DFT results

Within r2SCAN+rVV10, Ti3TaC3O2 [#156] is found to have a D_calc of 6.68 g/cm^3, a decomposition energy (negative if stable) of 111 meV atom⁻¹, a cohesive energy of 7.44 eV atom⁻¹ and a density of states at the Fermi level of 0.17 per eV per atom.

PbCrO3 [Pm-3m] was studied in DFT-r2SCAN, where its D_calc equals 8.95 g/cm^3, its decomposition energy (negative if stable) equals 131 meV atom⁻¹, its cohesive energy equals 4.70 eV atom⁻¹ and its density of states at the Fermi level equals 0.59 per eV per atom.

CsCaAs [#129] was studied in r2SCAN+rVV10, where its D_calc equals 3.78 g/cm^3, its decomposition energy (negative if stable) equals -107 meV atom⁻¹ and its cohesive energy equals 3.10 eV atom⁻¹.

When Bi2Ge2Te5 (P-3m1) is measured, the density is 7.17 g/cm³ (trigonal, 293 K, calculated from lattice parameters). hexagonal Bi2Ge2Te5 [P-3m1] was studied in r2SCAN+rVV10, where its D_calc equals 7.07 g/cm^3, its cohesive energy equals 3.00 eV atom⁻¹ and its density of states at the Fermi level equals 0.06 per eV per atom.

GdSn3 [#221] was studied in DFT-r2SCAN, where its D_calc equals 8.19 g/cm^3, its decomposition energy (negative if stable) equals 46 meV atom⁻¹, its cohesive energy equals 3.87 eV atom⁻¹ and its density of states at the Fermi level equals 0.58 per eV per atom.

As measured, Sb2O3 (phase not stated) has a cohesive energy of 4.14 eV per atom (heats of formation). As measured, Sb2O3 (valentinite, Pccn) has a density of 5.79 g/cm³. antimony(III) oxide [#173] was studied in DFT-PBE, where its D_calc equals 3.44 g/cm^3, its decomposition energy (negative if stable) equals 24 meV atom⁻¹ and its cohesive energy equals 4.21 eV atom⁻¹.

Mg3HgTl2 [#194] was studied in DFT-r2SCAN, where its D_calc equals 8.01 g/cm^3, its decomposition energy (negative if stable) equals 43 meV atom⁻¹, its cohesive energy equals 1.71 eV atom⁻¹ and its density of states at the Fermi level equals 0.32 per eV per atom.

As measured, CuBr (sphalerite, F-43m) has a density of 5.26 g/cm³ (shock-synthesized, metastable contracted cell). Within rev-vdW-DF2, CuBr [Fddd] is found to have a D_calc of 5.41 g/cm^3 and a decomposition energy (negative if stable) of 91 meV atom⁻¹.

Measurements on AgBiTe2 (phase not stated) find a density of 8.14 g/cm³ (X-ray density). silver bismuth telluride [#186] was studied in r2SCAN+rVV10, where its D_calc equals 7.33 g/cm^3, its decomposition energy (negative if stable) equals 28 meV atom⁻¹ and its cohesive energy equals 2.85 eV atom⁻¹.

Within r2SCAN+rVV10, BaAlSi [#187] is found to have a D_calc of 3.86 g/cm^3, a decomposition energy (negative if stable) of -35 meV atom⁻¹, a cohesive energy of 4.08 eV atom⁻¹ and a density of states at the Fermi level of 0.46 per eV per atom.

Within r2SCAN+U, LiCoSbO4 [P4122] is found to have a D_calc of 5.36 g/cm^3 and a decomposition energy (negative if stable) of 5 meV atom⁻¹.

Within DFT-r2SCAN, CaCu2P2 [#139] is found to have a D_calc of 4.90 g/cm^3, a decomposition energy (negative if stable) of 20 meV atom⁻¹, a cohesive energy of 3.98 eV atom⁻¹ and a density of states at the Fermi level of 0.25 per eV per atom.

Fe3Rh [R-3m] was studied in DFT-r2SCAN, where its D_calc equals 8.85 g/cm^3, its decomposition energy (negative if stable) equals 69 meV atom⁻¹, its cohesive energy equals 4.96 eV atom⁻¹ and its density of states at the Fermi level equals 0.37 per eV per atom.

Within DFT-r2SCAN, ZrNiAu [#107] is found to have a D_calc of 11.60 g/cm^3, a decomposition energy (negative if stable) of 33 meV atom⁻¹, a cohesive energy of 5.11 eV atom⁻¹ and a density of states at the Fermi level of 0.38 per eV per atom.

FeNiBe6 [Pmmm] was studied in DFT-r2SCAN, where its D_calc equals 4.20 g/cm^3, its cohesive energy equals 4.21 eV atom⁻¹ and its density of states at the Fermi level equals 0.224 per eV per atom.

LiLaTi2O6 [#26] was studied in r2SCAN+U, where its D_calc equals 4.75 g/cm^3 and its decomposition energy (negative if stable) equals 35 meV atom⁻¹.

Li5CrCl8 [#65] was studied in r2SCAN+U, where its D_calc equals 2.31 g/cm^3 and its decomposition energy (negative if stable) equals -4 meV atom⁻¹.

Within DFT-PBE, Zr4TiBi3 [Cmcm] is found to have a D_calc of 9.20 g/cm^3, a decomposition energy (negative if stable) of 72 meV atom⁻¹, a cohesive energy of 4.97 eV atom⁻¹ and a density of states at the Fermi level of 0.79 per eV per atom.

Within DFT-r2SCAN, LiCaC2N [#12] is found to have a D_calc of 2.26 g/cm^3 and a cohesive energy of 5.26 eV atom⁻¹.

Within DFT-r2SCAN, CsMn4As3 [#123] is found to have a D_calc of 5.04 g/cm^3, a decomposition energy (negative if stable) of -62 meV atom⁻¹ and a cohesive energy of 3.36 eV atom⁻¹.

Ta9W4Os3S2 [P4mm] was studied in r2SCAN+rVV10, where its D_calc equals 16.74 g/cm^3, its decomposition energy (negative if stable) equals 91 meV atom⁻¹, its cohesive energy equals 8.21 eV atom⁻¹ and its density of states at the Fermi level equals 0.37 per eV per atom.

Measurements on CdSnO3 (Pnma) find a density of 7.615 g/cm³ (perovskite type, X-ray cell volume). Within DFT-r2SCAN, cadmium metastannate [#62] is found to have a D_calc of 7.65 g/cm^3, a decomposition energy (negative if stable) of 9 meV atom⁻¹ and a cohesive energy of 4.21 eV atom⁻¹.

AgInSnSe4 [#74] was studied in r2SCAN+rVV10, where its D_calc equals 6.06 g/cm^3, its decomposition energy (negative if stable) equals -1 meV atom⁻¹ and its cohesive energy equals 3.35 eV atom⁻¹.

Nb2CS MAX phase [P63/mmc] was studied in DFT-r2SCAN, where its D_calc equals 6.91 g/cm^3, its decomposition energy (negative if stable) equals 16 meV atom⁻¹, its cohesive energy equals 6.80 eV atom⁻¹ and its density of states at the Fermi level equals 0.44 per eV per atom.